r²SCAN + T-matrix and Boltzmann transport predicts that the Mg_i defect in 3C-SiC (charge +2, no free-carrier scattering, 1e20 defects/cm³) (remark: this method missed its lab check on dopants that give free carriers; the defect's scattering is probably a little low; may not be converged in the phonon mesh) has a lattice thermal conductivity at 300 K with defect scattering from force-constant changes only (defect mass neglected) of 308 W/m·K.